Calculated properties

According to HSE06, a pair made of sulfur substituting for arsenic and nitrogen substituting for arsenic in ZB GaAs (charge 0, spin 1/2, about Cs symmetry, nucleus: As with 4 Ga at 2.44 to 2.55 Å, 2.55 Å from the atom with the most spin, mean of 2 alike) (remark: this charge is never the stable one; probably depends on the cell's size) has a quadrupole coupling eQVzz/h of ⁷⁵As of 26.4 MHz, a field-gradient asymmetry η of 0.22, a net spin on the atom (in its Voronoi cell) of 0.052 electrons, a net s spin on the atom (in its PAW sphere) of 0.007 electrons, a net p spin on the atom (in its PAW sphere) of 0.019 electrons and a net d spin on the atom (in its PAW sphere) of 0.001 electrons.